Calculated properties

the reaction MoOCl4* → MoCl4* + O* on Mo(321) precovered with 5.4 Si per nm² (1.11 nm² cell) was studied in RPBE//rev-vdW-DF2 (remark: the barrier may be too high, as the path starts above the reactants' lowest state; the clean surface's value is doubtful; further bonds break past the saddle), where its ΔΔE_TS (covered − clean, each vs. gas phase) equals 2.86 eV.
AlH(CH3) adsorbed on Al/Rh-terminated RhAl(110) precovered with 7.9 CH3 per nm² (1.01 nm² cell) was studied in r2SCAN+rVV10//rev-vdW-DF2 (remark: the same calculation in rev-vdW-DF2 missed its lab check on clean surfaces; the surface itself rearranges; the layer rearranges into a higher form than its reference, and a lower one may exist; a bond is so stretched that an adsorbate may be little more than its pieces), where its adsorption energy penalty vs. the clean surface (positive = weaker binding) equals 1.23 eV.
Within PBE0-D3(BJ)//ωB97X-D3(BJ), the formation of Sn(CH2)(CH3)3 and H2O from Sn(CH3)4 and OH via gas-phase abstraction (remark: the same calculation in ωB97M-V missed its lab check on activation energies) is found to have an enthalpic barrier at 298 K from infinitely separated reactants along the doublet reaction path of -15.3 kJ mol⁻¹.
a single Cl adatom on Ag(110) was studied in DFT-PBEsol (remark: the same calculation in r2SCAN+rVV10 missed its lab check on barriers), where its surface migration energy by the hopping mechanism, easiest direction equals 0.034 eV and its second-lowest directional hopping barrier for surface diffusion equals 0.034 eV.
The band of the O-H stretch of OH bonded to Si (2 modes per cell) at the reacting site before the step O-H* + SiMe3(OEt) → O-SiMe2(OEt)* + CH4 on amorphous SiO2 surface model (OH coverage = 4.1 nm⁻²) (lateral cell size 1.5 nm²) was studied in DFT-PBEsol (remark: one small patch, and a learned potential made the glass), where its mean internuclear distance r of the bonds taking part in the stretch equals 0.970 Å.
Within DFT-PBEsol, the band of the symmetric N-H stretch of NH2 bonded to Si (one mode per cell) at the reacting site before the step N-HfCl3* + N2H4 → N-HfCl2(NHNH2)* + HCl (earlier: HfCl4 binds at N-H and loses Cl as HCl) on β-Si3N4(0001) with NH2 and NH coverages of 6.0 and 6.0 nm⁻² (lateral cell size 1.5 nm²) (remark: not checked against measurements; rough, from few k-points) is found to have an IR intensity per cell summed over both in-plane directions of 7.4 km/mol.
Within r2SCAN molecular dynamics, the recoil ejection of Cl from the surface of initially bare cubic TaN(100), then modified (N replaced by 3 Cl: 2.6 per nm²) (kick along the outward normal to the Cl atom, which has 1 Cl-Ta bond to the surface and is outermost, 0.77 nm² cell at 0 K, one trajectory after a recoil of 4.493 eV) is found to have a maximum force opposing ejection of the Cl atom of 2.55 eV/Å, a Cl rise at F_max of 0.50 Å, an ejection angle from the surface normal as the Cl clears the surface of 5 degrees, a lateral kinetic energy of the Cl atom as it clears the surface of 0.01 eV, a kinetic energy in the slab upon escape of the chlorine atom of 0.20 eV and a maximum substrate atom displacement at the moment of Cl escape of 0.10 Å.
Within DFT-PBEsol, Sr-substituted Zn0.67Mg0.33O in the layered hexagonal phase, kept flat, with Sr at 4.17% cation-site occupancy (unstressed, disorder represented by a single Zn30Mg16Sr2O48 quasirandom cell) (remark: the same calculation in HSE06 missed its lab check) is found to have a theoretical band gap E_g (counting any defect levels) of 1.4 eV.
Within RPBE on r2SCAN geometries, Ge diffusion via vacancies in cubic hafnium carbide (space group Fm-3m) (substitutional on the C site, paired with V_C) (remark: the same calculation in r2SCAN missed its lab check) is found to have a Q at fixed vacancy concentration of 3.12 eV.
Within DFT-r2SCAN, Ru in solid solution in orthorhombic zirconium disilicide (space group Cmcm) (Δμ_i ≤ 0 and vacancy E_f ≥ 0 as the only bounds on the rich limits, no limits from other compounds) (remark: this method missed its lab check) is found to have a Zr-rich equilibrium activation enthalpy of diffusion via V_Zr, with its most stable site as the zero of energy of 9.91 eV and an activation energy for Zr-vacancy-mediated diffusion at equilibrium under Si-rich conditions, referenced to the most stable site of 6.74 eV.
Within HSE06 on r2SCAN geometries, an O atom (bonded to 2 Ga; 3.35 Å from the defect) at an O vacancy with one H 4.3 Å away (charge +1; as H on metal; the missing O was bonded to 3 Ga and 1 Zn; the metals nearest to the vacant site are Ga at 2.1 Å, Zn at 2.2 Å, Ga at 2.4 Å, Ga at 2.5 Å and Ga at 3.1 Å) in amorphous InGaZnO4 of low density (5.53 g/cm³) (remark: such values missed their lab check; a learned potential made the glass; the structure isn't a minimum in HSE06) is found to have a NQCC C_Q for ¹⁷O of 5.25 MHz.
Within transition-state theory with Eckart tunneling on CCSD(T)//ωB97X-D3(BJ), gas-phase ligand exchange between SnCl2 and SiF4 to form SnClF and SiClF3 (remark: not checked against measurements; its basis overbinds saddles with such heavy atoms, so the barrier is probably too low) is found to have a log10 of the high-pressure-limit rate constant (cm³ molecule⁻¹ s⁻¹) at 100 °C of -24.4, a log10 of the high-pressure-limit rate constant (cm³ molecule⁻¹ s⁻¹) at 200 °C of -22.2, a log10 of the high-pressure-limit rate constant (cm³ molecule⁻¹ s⁻¹) at 300 °C of -20.8 and a log10 of the high-pressure-limit rate constant (cm³ molecule⁻¹ s⁻¹) at 400 °C of -19.8.
the pre-reactive complex for gas-phase ligand exchange between ZrF4 and SiH(CH3)3 to form ZrHF3 and SiF(CH3)3 (total electron spin 0) was studied in PBE0-D3(BJ)//ωB97X-D3(BJ) (remark: not checked against measurements), where its ΔH_298 with respect to the isolated reactants equals -29.3 kJ mol⁻¹.
Within DD-r2SCAN, Pt substituting for In (PtIn) in indium phosphide (spin magnetic moments of 3 and 2 μB in charge states 0 and -1, respectively) (remark: the spin is unsure; such values missed their lab check) is found to have a lattice relaxation energy in charge state 0, starting from the relaxed structure of charge state -1 of 0.21 eV, a dimensionless Huang–Rhys coupling constant S for the defect relaxing in charge state 0 from its charge -1 geometry of 17, an effective vibrational quantum ħΩ at charge 0 along the generalized coordinate Q between charge states 0 and -1 of 11 meV, a lattice relaxation energy in charge state -1, starting from the relaxed structure of charge state 0 of 0.18 eV, a dimensionless Huang–Rhys coupling constant S for the defect relaxing in charge state -1 from its charge 0 geometry of 15 and an effective vibrational quantum ħΩ at charge -1 along the generalized coordinate Q between charge states 0 and -1 of 11 meV.
interstitial O in a stack with an a-Ta2O5 dielectric, TiN(001) top and bottom electrodes and 5.2 extra O per nm² (8.7 Å from the electrode's outermost atomic layer at interface 1, in the amorphous Ta2O5, 8.6×10¹³ cm⁻²) was studied in LAK (remark: one site in one model; includes a wider rearrangement of the stack; a lone defect's would differ; only one void was searched; not checked against measurements), where its formation energy at the metal gate Fermi level, chemical potential from O2 molecules equals -2.93 eV.
Ca substituting for Ga next to N substituting for O (CaGa–NO) in beta-gallium oxide (space group C2/m) (+3 charge state, on 6-fold gallium and 3-fold oxygen sites, in C1 symmetry) was studied in DFT-r2SCAN, where its average distance between the defect N atom and 2 neighboring O atoms equals 1.361 Å and its total magnetic moment (spin contribution) equals 1 μB.